DFT results

- nitrogen interfacial diffusion at the coincidence-lattice interface of Rh(111) against O-terminated SiO2 α-quartz (0001), near-coincidence 13:4 cell, rotated through 13.9°, SiO2 layer under -1.5% and -1.5% in-plane strain: PBEsol (remark: the same calculation in r2SCAN missed its lab check; an idealized interface; some host atoms leave their sites in the lowest form) energy barrier for interstitial nitrogen migration parallel to [-101] 0.90 eV, energy barrier for interstitial nitrogen migration parallel to [1-21] 0.90 eV
- the reaction SiH2Cl2* → SiHCl2* + H* on Ru/Si-terminated CsCl-type RuSi(110) precovered with 16.5 Ru per nm², 0.97 nm² cell: rev-vdW-DF2 (remark: this method missed its lab check on clean surfaces' barriers; the surface itself rearranges; the program warned about an electronic state; an adsorbed state may be short-lived; no saddle was found on the path; further bonds break past the saddle) highest energy on the proposed pathway, referenced to products adsorbed on separate slabs 2.22 eV
- the aqueous cleavage of the Ge-O bond of Ge(OH)3-OSiH3 (a cluster model of SiGe's oxide) by F⁻, 4 further explicit waters, etchant at 1 mol/L, associative path: B3LYP-D4/C-PCM (remark: this method missed its lab check) free energy rise between the two structures that determine the ωB97M-V barrier (25 °C) 47.4 kJ/mol
- Co atom inserted into amorphous Ta2O5, q = +2 e, averaged over the simulation cells: r2SCAN (remark: not checked against measurements; a learned potential made the glass) diffusion barrier for 10 Å of travel starting at the global-minimum site 1.42 eV
- low-density a-InGaZnO4 (ρ = 5.53 g/cm³), H atom (neighbours Ga at 1.56 Å (which has 3 O); nearest O at 2.53 and 2.67 Å) at an O vacancy with one H 2.7 Å away (charge -1; as H on metal; the missing O was bonded to 1 Ga and 2 Zn; the metals nearest to the vacant site are Ga at 1.4 Å, Zn at 1.8 Å, Ga at 2.9 Å, Zn at 3.4 Å and Ga at 3.7 Å): r2SCAN (remark: such values missed their lab check, which had only other elements; a learned potential made the glass; metals trap two of the electrons, and in HSE06 such forms are almost never as stable as charge +1) ²H quadrupolar coupling constant (C_Q) 0.074 MHz, η (EFG) 0.13
- near-interface O vacancy in a-SiO2/β-Ga2O3(-201), 1.0 Å into the β-Ga2O3 from interface 1, at a site bonded to 3 Ga + 1 Si, Fermi level at the VBM of β-Ga2O3, against O2 molecules: r2SCAN (remark: one site in one model; not converged with the cell's size; not checked against measurements) formation energy, charge state +2 0.65 eV
- ZrAl3 (I4/mmm), D0₂₃ structure, uniaxial tension along [110], all other stresses relaxed: r2SCAN (remark: this method missed its lab check) ideal tensile strength (ITS, first local maximum in true stress) 18.5 GPa, theoretical strength as a fraction of the modulus of elasticity E 0.075
- reaction CH3CH2OH* + Br* → CH3CH2O* + HBr* on Mo(110) precovered with 5.3 Br per nm², periodic surface cell of 1.12 square nanometres: optB88-vdW//rev-vdW-DF2 (remark: not checked against measurements; the layer rearranges into a higher form than its reference, and a lower one may exist) surface reaction energy ΔE, each adsorbate in its own cell 0.81 eV
- Si-Si bond breaking by HF in the presence of H3O⁺ in water for silicon modeled as a SiH2(OH)-SiH3 cluster, associative route in 1 M pre-associated etchant with 3 extra explicit solvent waters: ωB97M-V/C-PCM//B3LYP-D4 (remark: this method missed its lab check) overall free-energy barrier ΔG‡ (25 °C, largest climb from the reactants or any earlier minimum) 121.3 kJ/mol, log10 of the reaction rate per bond in 1/s from the Eyring equation at 25 °C with the preassociated etchant complex at 1 M -8.5
- α-In2Se3-type Ga2SSe2 monolayer ordered S-Ga-Se-Ga-Se upward, polar form = the one with the fourfold metal at the bottom, this one polar too but AbBaC-stacked, with the cell kept at the polar form's: r2SCAN (remark: not checked against measurements) total energy referenced to the polar state 1.74 meV per 5-atom cell
- fluorinated alpha-Al2O3(0001), 10.2 F/nm², ligand transfer F* + SiCl(CH3)3 → Cl* + SiF(CH3)3, which hands Cl to a top Al atom (originally bonded to 2 O and 2 F), in-plane supercell area: 1.37 nm2: r2SCAN+rVV10 (remark: the starting site has a lower form) chlorine-aluminum distance in the transition-state geometry, for the bond that forms 2.18 Å, silicon-fluorine distance in the transition-state geometry, for the bond that forms 2.14 Å, interatomic Si-Cl distance in the activated complex (bond cleaved by the reaction) 2.64 Å, interatomic F-Al distance in the activated complex (bond cleaved by the reaction) 1.74 Å, lower limit of the imaginary vibrational frequency at the transition state 140 1/cm
- amorphous Al2O3 with an orthorhombic HfO2(100) overlayer, O atom (bonded to 2 Al at 1.83 to 1.98 Å and 2 Hf at 2.12 to 2.25 Å; at the interface) in a stack: r2SCAN ΔSCF on HSE06 geometries (remark: atoms' shifts narrowly missed their lab check; one small model of the interface) core-level O 1s binding-energy shift (relative to the mean line inside the atom's own layer) 0.91 eV